Relaxed structures from a DFT study of Hf on Al's site next to Si on Al's site in Al2O3 (C2/m); on the Al site with 4 O at a mean 1.77 Å and the Al site with 6 O at a mean 1.93 Å

They can include metastable forms, forms that only their symmetry keeps from distorting, and reference structures, such as a clean host or a free molecule. Many lattices were held, and may come from another functional. Learned potentials proposed many of the starting structures, and made any amorphous part.

A supercell with the defect (74 Al, 1 Hf, 114 O and 1 Si atoms, charge +1, net moment 1 μB), relaxed in HSE06:
190
Lattice="1.3533 11.64 -5.4554 -10.4556 5.82 -5.4297 3.1978 7.275 10.8979" pbc="T T T"
Al -8.417 17.437 -9.268
O -8.041 11.64 -7.563
O -8.031 14.549 -7.563
O -8.023 17.457 -7.555
Al -5.222 13.083 -7.065
Al -5.214 16.005 -7.054
O -4.293 11.623 -6.786
O -4.286 14.538 -6.751
Al -2.45 14.463 -6.491
Al -8.345 10.185 -6.433
Al -8.348 13.097 -6.437
Al -8.353 16.006 -6.438
O -6.506 10.19 -5.816
O -0.6 11.604 -5.83
O -6.497 13.119 -5.801
O -6.502 16.005 -5.792
O -6.492 18.888 -5.778
O -8.47 8.723 -5.082
O -2.596 10.168 -5.096
O -8.469 11.663 -5.078
O -2.619 13.058 -5.115
O -8.506 14.564 -5.067
O -2.773 16.006 -4.932
Al -6.648 8.734 -4.46
Al -0.751 10.132 -4.462
Al -6.645 11.646 -4.459
Al -0.733 12.965 -4.492
Al -6.714 14.557 -4.456
Al -6.658 5.817 -4.446
Al -6.711 17.461 -4.445
Al -6.65 20.368 -4.424
O -4.823 8.743 -4.138
O 1.096 10.168 -4.132
O -4.815 11.659 -4.131
O 1.122 13.087 -4.126
O -4.799 14.615 -4.091
O -4.796 17.398 -4.088
Al -3.893 7.286 -3.861
Al -3.884 10.194 -3.848
Al -3.86 13.092 -3.834
Si -3.989 16.006 -3.802
O -6.965 4.363 -3.302
O -6.975 7.279 -3.316
O -1.071 8.703 -3.322
O -6.976 10.196 -3.322
O -1.056 11.56 -3.33
O -6.953 13.113 -3.318
O -1.119 14.234 -3.257
O -6.962 16.007 -3.305
O -6.938 18.897 -3.297
O -6.955 21.821 -3.296
O -3.498 7.317 -2.155
O -3.548 16.007 -2.23
O -3.514 4.364 -2.058
O -9.322 8.712 -2.076
O -3.499 10.207 -2.139
O -3.52 13.108 -2.125
O -3.516 18.911 -2.119
Al -0.671 2.9 -1.598
Al -0.679 5.834 -1.6
Al -6.588 7.286 -1.606
Al -0.659 8.744 -1.622
Al -6.581 10.197 -1.611
Al -0.657 11.661 -1.622
Al -6.583 13.102 -1.598
Al -0.661 14.577 -1.588
Al -6.596 16.009 -1.584
Al -0.659 17.441 -1.589
Al -6.57 18.917 -1.583
Al -6.564 21.824 -1.59
O 0.239 4.369 -1.276
O -5.644 5.832 -1.297
O 0.267 7.283 -1.319
O -5.652 8.742 -1.328
O 0.272 10.197 -1.325
O -5.648 11.65 -1.319
O 0.286 13.109 -1.296
O -5.644 14.561 -1.321
O 0.35 16.008 -1.278
O -5.64 17.453 -1.31
O -5.634 20.369 -1.299
Al -3.808 5.905 -1.036
Al -3.815 8.768 -1.008
Al -3.808 11.648 -0.994
Al 2.114 13.093 -0.979
Al -3.82 14.525 -0.964
Al -3.814 17.493 -0.962
Al -3.792 20.381 -0.988
O -1.998 2.816 -0.372
O -2.003 5.915 -0.373
O -1.961 8.771 -0.38
O -1.963 11.667 -0.376
O -1.982 14.571 -0.374
O -1.981 17.444 -0.376
O -7.843 10.184 -0.333
O -7.854 13.113 -0.337
O -3.975 7.314 0.341
O -3.964 16.008 0.327
O -3.955 10.208 0.36
O 1.951 11.64 0.376
O -3.957 13.105 0.371
O 1.985 14.538 0.389
O -3.953 18.912 0.378
O -3.937 21.817 0.376
Al -2.095 7.406 0.961
Al -2.114 10.243 0.99
Al -8.007 11.644 1.029
Al -2.117 13.112 0.998
Al -2.115 16.008 0.991
Al -2.116 18.914 0.995
Hf -2.14 4.366 1.249
O -0.241 7.283 1.324
O -6.163 8.72 1.338
O -0.273 10.207 1.318
O -6.17 11.642 1.34
O -0.279 13.112 1.327
O -6.171 14.554 1.337
O -0.275 16.001 1.318
O -6.178 17.459 1.343
O -0.281 18.896 1.313
O -6.175 20.363 1.343
O -0.121 4.365 1.41
Al 0.77 2.863 1.647
Al 0.764 5.871 1.645
Al -5.213 7.284 1.627
Al 0.66 8.758 1.62
Al -5.237 10.187 1.622
Al 0.653 11.658 1.621
Al -5.242 13.097 1.63
Al 0.673 14.555 1.612
Al -5.237 16.007 1.616
Al 0.67 17.451 1.603
Al -5.243 18.912 1.629
Al -5.228 21.812 1.623
O -2.413 8.813 2.122
O -2.425 11.671 2.135
O -2.442 14.562 2.125
O -2.442 17.453 2.121
O -2.422 20.368 2.129
O -2.475 6.137 2.198
O 1.132 5.843 3.349
O 1.078 8.743 3.322
O -4.835 10.185 3.329
O 1.069 11.641 3.325
O -4.834 13.095 3.333
O 1.077 14.54 3.317
O -4.844 16.011 3.326
O 1.068 17.438 3.309
O 1.054 20.325 3.289
Al -2.011 8.716 3.831
Al -2.018 11.634 3.844
Al -2.021 14.542 3.83
Al -2.027 17.444 3.825
O -1.084 10.18 4.138
O -1.084 13.092 4.131
O -1.085 15.995 4.115
O -1.064 7.269 4.153
O -6.977 11.635 4.151
O -6.982 14.549 4.154
Al 0.757 15.99 4.446
Al 0.743 18.874 4.437
Al 0.812 4.369 4.48
Al 0.769 7.286 4.474
Al 0.751 10.188 4.466
Al -5.138 11.639 4.468
Al 0.756 13.093 4.459
Al -5.136 14.547 4.463
O -3.308 8.717 5.083
O 2.584 10.191 5.095
O -3.305 11.634 5.096
O 2.592 13.089 5.09
O -3.302 14.544 5.086
O 2.595 15.992 5.081
O 0.629 5.824 5.839
O 0.608 8.731 5.821
O 0.599 11.639 5.836
O -5.288 13.086 5.832
O 0.604 14.543 5.808
Al 2.438 14.532 6.444
Al 2.44 8.73 6.454
Al -3.46 10.185 6.451
Al 2.433 11.635 6.454
O -1.619 10.184 6.799
O -1.618 13.091 6.799
Al -0.7 8.711 7.039
Al -0.682 11.637 7.096
O 2.142 7.278 7.587
O 2.123 10.185 7.595
O 2.119 13.086 7.591
Al 2.55 7.268 9.287
